First-principles data

formula	symmetry	case	method	remark	transverse orbital magnetoresistance Δρ/ρ (averaged over three axes, with field times mean free path at 100 T nm) [%]	transverse orbital magnetoresistance Δρ/ρ (averaged over three axes, with field times mean free path at 1000 T nm) [%]	longitudinal orbital magnetoresistance Δρ/ρ (averaged over three axes, with field times mean free path at 100 T nm) [%]	longitudinal orbital magnetoresistance Δρ/ρ (averaged over three axes, with field times mean free path at 1000 T nm) [%]
SrMg2Pd	Cmcm	r2SCAN structure, axes a < c < b	r²SCAN + Boltzmann transport with a constant mean free path	not checked against measurements	3.4	68	1.3	19